DFT results

With PBEsol, we obtain for CdZn₆Te₇ (space group R3m, rhombohedral) an energy of formation of -0.39 eV per atom.